crystal	system	method	remark	quadrupole coupling C_Q of ¹⁷O [MHz]
amorphous In-Ga oxide (In:Ga = 3:1)	O atom (bonded to 2 In and 2 Ga at 1.87 to 2.45 Å), defect-free, quenched sample 6	HSE06 on r2SCAN geometries	such values missed their lab check; a learned potential made the glass	2.97
amorphous In-Ga oxide (In:Ga = 2:1)	O atom (bonded to 3 In and 1 Ga; 2.77 Å from the defect) at interstitial H (charge -1; as a hydroxyl; nearest metals In at 2.5 Å, Ga at 2.7 Å, In at 2.8 Å, In at 2.8 Å and Ga at 2.9 Å)	LAK on r2SCAN geometries	such values missed their lab check; a learned potential made the glass; it may ionize in a larger cell; metals trap two of the electrons, and in HSE06 such forms are almost never as stable as charge +1; includes a lasting rearrangement of the glass	1.88
amorphous In-Ga-Zn-O (In:Ga:Zn = 1:3:6)	O atom (bonded to 1 In and 3 Zn; 2.98 Å from the defect) at two interstitial H from a split H2 (charge 0; as one H on metal and a hydroxyl; the metals nearest to either H are Zn at 1.7 Å, Zn at 1.8 Å, Ga at 2.3 Å, Zn at 2.5 Å and In at 2.7 Å)	LAK on r2SCAN geometries	such values missed their lab check; a learned potential made the glass	-2.29
amorphous In-Ga-Zn-O (In:Ga:Zn = 10:1:1)	O atom (bonded to 3 In and 1 Zn; 3.66 Å from the defect) at an O vacancy with one H 2.5 Å away (charge -1; as H on metal; the missing O was bonded to 2 In and 1 Ga; the metals nearest to the vacant site are In at 1.4 Å, Ga at 1.6 Å, In at 2.2 Å, In at 3.2 Å and In at 3.5 Å)	HSE06 on r2SCAN geometries	such values missed their lab check; a learned potential made the glass; metals trap two of the electrons, and in HSE06 such forms are almost never as stable as charge +1	-4.71
amorphous In-Ga oxide (In:Ga = 1:2)	O atom (bonded to 2 In and 1 Ga; 3.61 Å from the defect) at interstitial H (charge -1; as a hydroxyl; nearest metals Ga at 2.5 Å, Ga at 2.6 Å, In at 2.8 Å, In at 3.0 Å and In at 3.1 Å)	LAK on r2SCAN geometries	such values missed their lab check; a learned potential made the glass; metals trap two of the electrons, and in HSE06 such forms are almost never as stable as charge +1; includes a lasting rearrangement of the glass	5.75
amorphous In-Ga oxide (In:Ga = 1:5)	O atom (bonded to 1 In and 2 Ga; 3.58 Å from the defect) at an O vacancy holding one H (charge +1; as H on metal; the missing O was bonded to 1 In and 2 Ga; nearest metals Ga at 1.9 Å, Ga at 2.1 Å, In at 2.2 Å, Ga at 3.6 Å and Ga at 3.6 Å)	HSE06 on r2SCAN geometries	such values missed their lab check; a learned potential made the glass	6.35
amorphous In-Ga-Zn-O (In:Ga:Zn = 3:2:1)	O atom (bonded to 2 In and 1 Ga at 1.81 to 2.13 Å), quenched, defect-free, sample ID 4	HSE06 on r2SCAN geometries	such values missed their lab check; a learned potential made the glass	5.65
amorphous In-Ga-Zn-O (In:Ga:Zn = 1:2:1)	O atom (bonded to 1 In, 2 Ga and 1 Zn; 3.31 Å from the defect) at an O vacancy (charge +2; the missing O was bonded to 1 In, 2 Ga and 1 Zn; nearest metals In at 2.2 Å, Ga at 2.3 Å, Ga at 2.3 Å, Zn at 2.4 Å and Ga at 3.2 Å)	LAK on r2SCAN geometries	such values missed their lab check; a learned potential made the glass; includes a lasting rearrangement of the glass	2.80